First-principles data

We ran PBE on orthorhombic GeMnNi (+3.6% uniaxial strain along [010]) and found that its calculated band gap is 0.0 eV.

When ordered Mg0.5Zn0.5WO4 [P2] is calculated with GW (G0W0 from PBEsol), the calculated band gap is 4.7 eV.

We ran GW (G0W0 from PBE) on Ge2Sc2Se5 [P-3m1] and found that its calculated band gap is 1.1 eV.

We ran GW (G0W0 from PBE) on cubic perovskite BTO (-1% uniaxial strain along [111]) and found that its calculated band gap is 2.9 eV. Experimentally, unstrained BaTiO3 (Pm-3m) has a band gap of 3.41 eV (thermal gap from high-temperature equilibrium conductivity (above 600 C), conductivity minimum vs PO2).